Crystal & Symmetry & System & Theory & Remark & Result \\
\hline
In4Ga2P3As3 & P-4m2 & neutral In vacancy (site 2 of 2), 24-atom cell & r2SCAN meta-GGA & - & mean outward relaxation of the nearest neighbours around the defect -0.476 Å; greatest distance moved by any host atom 1.229 Å \\
W$_{2}$MoSe$_{2}$Te$_{4}$ & P-6m2 & Se$_{Te}^{0}$ defect (site 1 of 2), 36-atom cell & r2SCAN+rVV10 & - & mean outward relaxation of the nearest neighbours around the defect -0.048 Å; greatest distance moved by any host atom 0.048 Å \\
Pb4SeTe3 & C2/m & neutral Pb vacancy (site 2 of 5), 48-atom cell & r2SCAN meta-GGA & - & mean outward relaxation of the nearest neighbours around the defect -0.004 Å; greatest distance moved by any host atom 0.164 Å \\
Hf$_{3}$Zr$_{2}$TaN$_{6}$ & P3m1 & Ta$_{Hf}^{0}$ defect (site 3 of 3), 48-atom cell & r2SCAN meta-GGA & - & mean outward relaxation of the nearest neighbours around the defect -0.027 Å; greatest distance moved by any host atom 0.041 Å \\
Mn$_{2}$SnF$_{6}$ & P-31m & V$_{Mn}^{0}$ defect, 27-atom cell & HSE06 hybrid DFT & - & mean outward relaxation of the nearest neighbours around the defect 0.304 Å; greatest distance moved by any host atom 0.469 Å \\
ordered Cd$_{0.5}$Zn$_{0.5}$S$_{0.625}$Te$_{0.375}$ & P3m1 & V$_{Te}^{0}$ defect (next to 4 Zn), 48-atom cell & r2SCAN meta-GGA & - & mean outward relaxation of the nearest neighbours around the defect -0.383 Å; greatest distance moved by any host atom 0.639 Å \\
In$_{5}$GaP$_{3}$As$_{3}$ & Pm & V$_{P}^{0}$ defect (site 1 of 3), 24-atom cell & r2SCAN meta-GGA & - & mean outward relaxation of the nearest neighbours around the defect -0.161 Å; greatest distance moved by any host atom 0.606 Å \\
Si$_{3}$As$_{4}$ & P-43m & As$_{Si}^{0}$ defect, 28-atom cell & r2SCAN meta-GGA & - & mean outward relaxation of the nearest neighbours around the defect 0.141 Å; greatest distance moved by any host atom 0.148 Å \\
Sc$_{3}$AgAl$_{3}$Ge$_{2}$ & P31m & V$_{Al}^{0}$ defect, 27-atom cell & r2SCAN meta-GGA & - & mean outward relaxation of the nearest neighbours around the defect -0.025 Å; greatest distance moved by any host atom 0.148 Å \\
Hf$_{2}$TiTe$_{6}$ & P-3m1 & V$_{Te}^{0}$ defect (site 2 of 3), 36-atom cell & r2SCAN+D3(BJ) & - & mean outward relaxation of the nearest neighbours around the defect 0.367 Å; greatest distance moved by any host atom 0.397 Å \\
ordered Si$_{3.5}$Ge$_{1.5}$C$_{2}$ & P1 & V$_{Si}^{0}$ defect (site 2 of 7), 28-atom cell & r2SCAN meta-GGA & doubtful: the result may have an error that comes from the set-up or the analysis & mean outward relaxation of the nearest neighbours around the defect 0.211 Å \\
ordered CdS$_{0.2}$Se$_{0.2}$Te$_{0.6}$ & Cm & V$_{Cd}^{0}$ defect (next to 1 Se and 3 Te), 30-atom cell & r2SCAN meta-GGA & - & mean outward relaxation of the nearest neighbours around the defect -0.276 Å; greatest distance moved by any host atom 0.304 Å \\
SrAl$_{2}$Te$_{4}$ & Cccm & Al$_{Te}^{0}$ defect (site 2 of 2), 28-atom cell & r2SCAN meta-GGA & - & mean outward relaxation of the nearest neighbours around the defect 0.179 Å; greatest distance moved by any host atom 0.404 Å \\
Hf$_{2}$ZrNbN$_{4}$ & P4/mmm & Nb$_{Hf}^{0}$ defect, 32-atom cell & r2SCAN meta-GGA & - & mean outward relaxation of the nearest neighbours around the defect 0.045 Å; greatest distance moved by any host atom 0.054 Å \\
MnRh$_{4}$CuGa$_{2}$ & P4/mmm & Ga$_{Mn}^{0}$ defect, 32-atom cell & r2SCAN meta-GGA & not the ground state & mean outward relaxation of the nearest neighbours around the defect -0.039 Å; greatest distance moved by any host atom 0.039 Å \\
ordered InTe$_{0.5}$Se$_{0.5}$ & R-3m & V$_{Te}^{0}$ defect, 28-atom cell & r2SCAN meta-GGA & - & mean outward relaxation of the nearest neighbours around the defect -0.360 Å; greatest distance moved by any host atom 0.394 Å \\